DFT results

Compound  Symmetry  Functional  Crystal density [g/cc]
FeGaRh₂O₆ (iron gallium rhodium oxide)  Pmmn  r2SCAN+U  6.66